With PBEsol, we obtain for the (010) surface of Cd2Hg2STe3 (Cm) (4.5 Å film) a surface energy of 0.18 J/m². Calculations on a SrYAuSe$_3$(010) slab (#11) (10.2 Å film) with HSE06 yield a surface energy of 0.58 J/m². Calculations on a Sr$_2$Ga$_3$(001) slab (#63) (8.6 Å film) with HSE06 (remark: doubtful: it includes the strain energy of another functional's geometry) yield a surface energy of 0.86 J/m². Calculations on a La$_4$Ag$_2$O(100) slab (#139) (12.4 Å film) with MACE-MPA-0 (machine-learned potential) yield a surface energy of 0.63 J/m².